Calculated properties

Within HSE06 (relaxed in HSE06), an interstitial N2 molecule in amorphous In-Ga oxide (In:Ga = 1:1) (at a site beside a void where it rests at charge 0 as an N2 molecule, with N bonded to In at 2.44 Å, and N bonded to In at 2.47 Å, Fermi level at the conduction band minimum, against N2 gas) (remark: a learned potential made the glass; not checked against measurements; without dispersion; one site in one model; includes a lasting rearrangement of the glass) is found to have a defect formation energy E^f[X^q] for q = 0 of 2.30 eV.
Within TASK, an O vacancy near the interface of SiO$_2$ on polar 4H-SiC surfaces (SiO$_2$/4H-SiC interface #2 (C-face, (000$\bar{1}$)), 1.7 Å on the amorphous SiO$_2$ side, bonded to 2 Si) (remark: one site in one model; the same calculation in HSE06 missed its lab check) is found to have an effective U for charge state +1 of -0.19 eV, an effective U for charge state 0 of 1.54 eV and an effective U for charge state -1 of 1.59 eV.
Within rev-vdW-DF2, Si in place of one Pd atom in the top plane of the Pd(111) surface is found to have a perpendicular height of silicon measured from the outermost atoms of the clean surface of -0.34 Å, a Si displacement from the ideal lattice site of 0.34 Å, a shortest Si–Pd distance of 2.48 Å, an AIM atomic charge q_Si of 0.70 e and a largest shift in a host atom's position of 0.07 Å.
Within r2SCAN with a full core hole, an O atom (neighbours Zn at 1.98 Å (which has 4 O), In at 2.06 Å (5 O), Zn at 2.07 Å (4 O), In at 2.17 Å (5 O); 3.47 Å from the defect) at an O vacancy (charge +2; the missing O was bonded to 1 In and 3 Zn; nearest metals Zn at 1.7 Å, In at 2.0 Å, Zn at 2.6 Å, Zn at 3.1 Å and Zn at 3.2 Å) in amorphous In-Zn mixed oxide with a molar In-to-Zn ratio of 1:3 (remark: such values missed their lab check; a learned potential made the glass) is found to have a defect-induced shift of the same atom's O K-edge onset of -0.29 eV and an O K-edge XAS centroid shift vs. the same atom in the defect-free structure of 0.28 eV.
Within LDA on r2SCAN+rVV10 geometries, a free-standing (011) film of 8 cation layers cut from polar orthorhombic (Pca21) Hf0.5Zr0.5O2 (polar axis c, Hf and Zr in alternate planes, with 1 × (3 O replaced by 2 N) on each face per 37 Å² cell) (remark: not checked against measurements; includes the effect of the field from its faces' net charge; rough, as the bare film leaves this phase) is found to have a reaction energy ΔE of the bare slab with NH$_3$, giving off H$_2$O, per 3 O removed and 2 N incorporated (ΔE < 0 favourable) of 4.991 eV.
Within ωB97M-V/SMD//B3LYP-D4, Si–O bond cleavage in SiF$_3$-OSi(OH)$_3$ (a cluster model of SiO$_2$) by H$_3$PO$_4$ in aqueous solution (plus 3 explicit H2O, etchant conc. 1 M, proceeding associatively) (remark: this method missed its lab check; in ωB97M-V/SMD it lies below a neighboring minimum, so is no barrier from that side) is found to have a TS3 free energy referenced to the free reactants (H transfer, 25 °C) of 17.4 kJ mol⁻¹.
the product complex of the gas-phase silylation CoCp2 + SiH4 → Co(SiH3)Cp + CpH (doublet) was studied in ωB97X-D3(BJ), where its entropy difference ΔS vs. free reactants (298 K, 1 bar) equals -140.6 J/(mol K), its bond length d_C–Si of the additional bond between the two reacting species equals 2.71 Å, its Mayer bond index of the additional C–Si bond joining the two reactants equals 0.24, its sum of Hirshfeld charges on the atoms of the first reactant equals 0.07 e and its net spin population on the first reactant fragment equals 1.05.
Within PBE0-D3(BJ)//ωB97X-D3(BJ), the gas-phase dissociative electron attachment e⁻ + nBuSH → CH3CH2CH2CHSH + H⁻ (parent molecule: 1-butanethiol) (remark: not checked against measurements) is found to have a thermodynamic energy threshold E$_{thr}$ at 0 K of 3.21 eV.